| Formula | Symmetry | Case | Functional | Remark | Workfunction [eV] | observed |
|---|---|---|---|---|---|---|
| B1 silicon carbide(001) slab | - | film 16.2 angstroms in thickness | DFT-LDA | - | 4.8 | SiC (hexagonal (listed as wurtzite), P63mc): work function = 4.4 eV |
| monoclinic Cr2TiS4(001) slab | C2/m, No. 12 | film 5.3 angstroms in thickness | r2SCAN+rVV10 | doubtful | 4.8 | - |
| tantalum diselenide | - | neutral Se-site vacancy (V_Se) in a sheet, 36-atom supercell | DFT (PBE) | doubtful | 4.7 | - |
| NbC | - | (001) film, about 9 Å thick, with In for the outermost Nb | DFT-LDA | - | 3.8 | - |
| tetragonal SrAg2Si2(100) slab | I4/mmm, No. 139 | film 6.5 angstroms in thickness | DFT-LDA | - | 4.1 | - |
| monoclinic ReCoSi2(001) slab | P2_1, No. 4 | film 9.3 angstroms in thickness | DFT (PBEsol) | - | 4.5 | - |
| tetragonal AlCu(110) slab | P4/mmm, No. 123 | film 7.9 angstroms in thickness | DFT (PBEsol) | - | 4.5 | - |
| rhombohedral Ti2CO(11-20) slab | R-3m, No. 166 | film 4.5 angstroms in thickness | DFT (PBEsol) | - | 3.4 | - |
| orthorhombic MnFePdNi(110) slab | Pmm2, No. 25 | film 8.5 angstroms in thickness | DFT-LDA | - | 4.7 | - |
| rhombohedral Si3C(11-20) slab | R3m, No. 160 | film 5.1 angstroms in thickness | DFT-LDA | - | 5.1 | - |
| monoclinic MoReS3Se | Pm, No. 6 | sheet, 2-layer slab | r2SCAN+rVV10 | doubtful | 4.3 | - |
| hexagonal Sc2TaNbN4(11-20) slab | P-6m2, No. 187 | film 6.2 angstroms in thickness | DFT (PBE) | - | 3.3 | - |
| orthorhombic NiGe | Pnma | (010) surface, 7.0 Å film | DFT (PBE) | - | 4.6 | - |
| CoPdNi | - | (11-20) film, slab thickness of about 8 Å | PW91 | - | 4.2 | - |
| rhodium germanide | - | (100) film, slab thickness of about 9 Å | DFT (PBEsol) | - | 4.7 | - |
| orthorhombic ordered WGe0.5Si1.5(010) slab | Amm2, No. 38 | film 4.6 angstroms in thickness | DFT (PBEsol) | - | 4.7 | - |
| tetragonal Ti2Ag(001) slab | I4/mmm, No. 139 | film 17.8 angstroms in thickness | r2SCAN meta-GGA | - | 3.9 | - |
| HfSTe | P3m1 | sheet, 1 layer | PBE+D3(BJ) | - | 4.7 | - |
| Cu | Fm-3m | (110) surface, 5.1 Å film | PBEsol+D3(BJ) | - | 4.6 | work function = 4.7 eV (fcc, (110) face) |
| tetragonal Ta2W(110) slab | P4/mmm, No. 123 | film 4.6 angstroms in thickness | DFT (PBE) | - | 4.5 | - |
| C49 zirconium disilicide(001) slab | - | film 5.5 angstroms in thickness | DFT-LDA | - | 4.5 | ZrSi2 (Cmcm): work function = 3.95 eV |
| tetragonal BaIn2SiGe(100) slab | I4mm, No. 107 | film 6.9 angstroms in thickness | DFT (PBEsol) | - | 3.7 | - |
| monoclinic PtNi5(100) slab | C2/m, No. 12 | film 6.1 angstroms in thickness | DFT (PBEsol) | - | 5.2 | - |
| E-phase TiNiSi(001) slab | - | film 7.0 angstroms in thickness | DFT-LDA | - | 4.1 | - |
| monoclinic NbMoSe4 | Cm, No. 8 | sheet, 3-layer slab | DFT (PBE) | - | 5.5 | - |
| MgSnAs2 | R3m | (11-20) surface, 6.4 Å film | DFT (PBEsol) | - | 5.0 | - |
| monoclinic ordered Ta0.5Nb0.5(100) slab | P2_1/m, No. 11 | film 8.4 angstroms in thickness | vdW-DF-C09 | - | 3.6 | - |
| vanadium | - | (110) film, thickness ~11 Å, W replacing the outermost V atoms | DFT (PBE) | - | 5.0 | - |
| D023 zirconium trialuminide(100) slab | I4/mmm, No. 139 | film 4.0 angstroms in thickness | DFT (PBEsol) | - | 4.0 | ZrAl3 (phase not stated): work function = 3.31 eV (1400 K, approximate) |
| NbW2S6 | Cm | sheet, 2 layers | DFT (PBE) | - | 5.8 | - |
| tungsten telluride | - | I substitutional on Te (I_Te) in a sheet, biaxial strain ε∥ = +2%, I doping level 12.5% | MS2 | doubtful | 3.8 | - |
| lanthanum tritelluride | - | sheet | DFT (PBEsol) | - | 5.5 | - |